Simulation summary

| Crystal | System | Theory | Remark | Result |
|---|---|---|---|---|
| amorphous In-Zn oxide (In:Zn = 1:3) | Zn atom (bonded to 4 O at 1.85 to 2.21 Å), defect-free, quenched sample 6 | r2SCAN with semicore states | such values missed their lab check; a learned potential made the glass | ⁶⁷Zn NQCC (C_Q) -39.1 MHz |
| amorphous Ga2O3 | O atom (bonded to 3 Ga; to 2 Ga without the defect; 2.75 Å from the defect) at interstitial H (charge -1; as H on metal; nearest metals Ga at 1.5 Å, Ga at 2.6 Å, Ga at 3.4 Å, Ga at 3.4 Å and Ga at 3.5 Å) | r2SCAN meta-GGA | not checked against measurements; a learned potential made the glass; usually not the lowest form at this charge; without the cell's charged background, about 0.2 eV higher per unit of positive charge; with the core hole its sign may differ | initial-state chemical shift of the O 1s binding energy from its mean in the defect-free film -0.91 eV; initial-state O 1s core-level binding energy shift relative to the same atom in the defect-free structure 0.18 eV |
| a Ge vacancy near the interface of Al2O3 on Ge(001) | 4.7 Å into the Ge from interface 1, the upper (001) face of Ge against Al2O3, at a site bonded to 4 Ge | HISS | one site in one model; not converged with the cell's size; the same calculation in HSE06 missed its lab check | thermodynamic transition level ε(0/-2) relative to the Ge valence band maximum 0.12 eV; thermodynamic transition level ε(-2/-3) relative to the Ge valence band maximum 0.71 eV |
| layered hexagonal phase of AlN containing beryllium at 25% and germanium at 25% of the cation sites, constrained to stay flat | cell and ions relaxed to zero stress, single Al24Be12Ge12N48 SQS cell | DFT-LDA | not checked against measurements | energy relative to the wurtzite phase 349.3 meV per formula unit |